DFT results

## Li (space group Im-3m)
vdW-DF2 results
computed band gap: 0.00 eV
observed: band gap = 0 eV (bcc, a metal, no gap)

## rhombohedral AlBN2 (space group R3m)
DD-r2SCANH results
computed band gap: 4.97 eV

## HfTiSn4 (space group I422)
PBEsol results
computed band gap: 0.00 eV

## h-BN, ε = +1% along [11-20], all other strain components zero
r2SCAN+rVV10 results
computed band gap: 4.69 eV
observed: unstrained BN (h-BN, P63/mmc): band gap = 6.1 eV

## trigonal HgB2C8N8 (space group P-3m1)
optB86b-vdW results
computed band gap: 4.46 eV

## triclinic ordered AuSI0.75Br0.25 (space group P1)
HSE06+D3(BJ) results
computed band gap: 0.85 eV

## tetragonal LaCo2In2B (space group P4/mmm)
HSE06 results
computed band gap: 0.00 eV

## hexagonal W3N (space group P6322)
revTPSS results
computed band gap: 0.00 eV

## rhombohedral KZn2BSe3Cl2 (space group R32)
HSE06 results
computed band gap: 3.53 eV

## monoclinic C3IN (space group P21/m)
r2SCAN+D4+SOC results
computed band gap: 3.23 eV

## rhombohedral Cs2K2ZnP2 (space group R-3m)
DD-r2SCANH results
computed band gap: 2.22 eV

## trigonal ordered Mg0.5Cd0.5S0.25Se0.75 (space group P3m1), +1% equibiaxial strain in (11-20)
LDA results
computed band gap: 0.99 eV

## hexagonal ordered NaCd0.5Zn0.5P (space group P-6m2)
N12-SX results
computed band gap: 1.17 eV

## NaBi2TaO6 (space group R3), +3% biaxial strain in the (10-10) plane
PBEsol results
computed band gap: 2.99 eV

## rhombohedral ordered Mg0.5Hg0.5O (space group R-3m), -1% axial strain in the [1-100] direction
HSE06 results
computed band gap: 3.19 eV

## monoclinic Au2HgSiS3Se (space group Cm)
B1WC results
computed band gap: 1.44 eV